DFT-HSE06 run on anatase (titanium dioxide), substitutional vanadium on the Ti site, charge 0, spin 1/2, about Cs symmetry, nucleus: Ti with 6 O at 1.90 to 1.99 Å, 3.01 Å from the atom with the most spin, mean of 2 alike (remark: hardly checked against measurements for such a metal) finished: A_iso(⁴⁷Ti) = -4.67 MHz, A_dip(⁴⁷Ti) (A∥ = A_iso + 2A_dip) = -0.34 MHz